GeSiC [P3m1] (under 3 GPa) was studied in GGA-PBEsol, where its volume per atom equals 13.5 Å³/atom. MgHg2Te3 [Cmc21] was studied in MVS, where its effective mass of electrons equals 0.16 mₑ. chalcopyrite BeSiN2 [I-42d] was studied in PBEsol on HSE06 bands with spin–orbit coupling, where its directionally averaged electron mobility at room temperature equals 1343 cm²/Vs, its in-plane (basal) electron mobility at room temperature equals 1621 cm²/Vs, its isotropically averaged hole mobility (T = 300 K) equals 67.40 cm²/Vs, its basal-plane hole mobility at room temperature equals 66.80 cm²/Vs and its hole mobility along the c axis at room temperature equals 68.61 cm²/Vs. Within r²SCAN, hexagonal lanthana [P-3m1] (+1% uniaxial strain parallel to [1-100]) is found to have a length of lattice vector a of 3.955 Å, a c-axis length of 6.106 Å, a calculated density of 6.595 g/cc, an average nearest-neighbor distance of 2.434 Å, a d_min(O–first shell) of 2.367 Å and a distance from O to its farthest first-shell neighbor of 2.767 Å. Experimentally, unstrained La2O3 (hexagonal, P-3m1) has a = 3.937, c = 6.13 Å and a density of 6.51 g/cm³ (X-ray). CaScS2 [R-3m] was studied in HSE06, where its computed energy band gap equals 0.00 eV. Within r²SCAN, KNa2P [Pmmn] is found to have an effective mass of electrons of 0.15 mₑ. Ru3CdAl4 [Pmmm] was studied in HSE06 (remark: doubtful: it includes the strain energy of another functional's geometry), where its formation energy equals -0.63 eV/atom. Within HSE06, Pt2CuGa [P4/mmm] is found to have a density of states within about 0.2 eV of the Fermi energy of 0.167 states/eV per atom and a mean Fermi velocity ⟨vF⟩ of 6.292 10⁵ m/s.